- trigonal Se: DFT (PBE) (remark: doubtful: it includes the strain energy of another functional's geometry) energy difference ΔE with respect to the P3221 phase -0.01 meV per atom
- Ga₂TeSe (P6₃mc, No. 186), +1.5% isotropic strain within the (0001) plane: PET-MAD-S 1.6+D3(BJ) (machine-learned potential) (remark: without LO-TO splitting) highest phonon wavenumber at q = 0 (without LO–TO splitting) 292 cm^-1
- ZrSiO4 (P2), on the lattice of TiSiO4: DFT (PBEsol) (remark: doubtful) harmonic mean of the directional hole effective masses 2.984 m_0
- NbTeF2 (P4/mmm): SevenNet-l3i5 (machine-learned potential) Voigt–Reuss–Hill shear modulus 34.26 GPa, Young's modulus E in the Hill approximation 90.43 GPa, elastic stiffness coefficient c11 215.2 GPa, elastic stiffness coefficient c12 19.58 GPa, elastic stiffness coefficient c13 7.50 GPa, elastic stiffness coefficient c33 253.0 GPa
- Ti-Ag compound Ti₂Ag (I4/mmm, No. 139), +3% [110] uniaxial strain: DFT (r2SCAN) average volume per atom 17.2 A^3/atom
- TaTe₂ (tantalum telluride), 2D sheet, both in-plane lattice constants changed by +4.5%: DFT (PBE) lowest Γ-point phonon frequency excluding acoustic modes (imaginary reported as negative) 85.98 cm^-1
- Li-Zn compound LiZn (P4₂/mmc, No. 131): DFT (PBEsol) mass density 4.263 g cm⁻³, mean nearest-neighbor separation 2.635 Å, unit cell dimension a 4.273 Å, c-axis length 6.173 Å
- SiCO₄ (P2₁, No. 4): PBE+D3 formation energy -1.73 eV atom⁻¹